Calculated properties

Formula & Space group & Functional & Result \\
\hline
MnGd2N2 & I4/mmm & DFT-r2SCAN & modulus of rigidity 95 GPa; Young's modulus of elasticity 230 GPa \\
Se11S & C2 & Boltzmann equation in r2SCAN+rVV10 & fraction of the phonon thermal conductivity carried by interband tunneling at 300 K (r2SCAN BTE) 16.00 %; κph anisotropy ratio (max/min, 300 K, r2SCAN-BTE) 4.14; lattice contribution to the thermal conductivity along the least conducting axis at 300 K, calculated by solving the BTE with the r²SCAN functional 0.70 W m-1 K-1; average phonon broadening relative to mode frequency at 300 K from the BTE with the r2SCAN functional 3.00 %; average lattice thermal conductivity at 300 K from the Boltzmann transport equation with r2SCAN 1.46 W m-1 K-1 \\
Al3IrHf2 & P63/mmc & DFT-r2SCAN & maximum local magnetic moment 0.30 μB; saturation magnetic polarisation Js 0.14 T; absolute spin polarisation at the Fermi level 21 %; lowest energy among non-FM spin configurations, referenced to FM 18 meV per magnetic atom \\
TiCuGdLaO6 & P-1 & r2SCAN+U & calculated density 6.95 g/cm3; energy relative to the most stable decomposition products 36 meV/atom \\